According to r2SCAN, an O atom (bonded to 1 In, 1 Ga and 2 Zn; 3.71 Å from the defect) at interstitial H (charge -1; as a hydroxyl; nearest metals Zn at 2.6 Å, In at 2.6 Å, In at 2.7 Å, Ga at 3.0 Å and In at 3.4 Å) in amorphous InGaZnO4 (cooled at 270 K/ps) (remark: not checked against measurements; a learned potential made the glass; metals trap two of the electrons, and in HSE06 such forms are almost never as stable as charge +1; without the cell's charged background, about 0.2 eV higher per unit of positive charge; with the core hole its sign may differ) has an initial-state O 1s binding-energy shift (relative to its element's mean in the defect-free film) of 0.21 eV and an initial-state O 1s binding-energy shift (relative to the same atom without the defect) of -0.36 eV.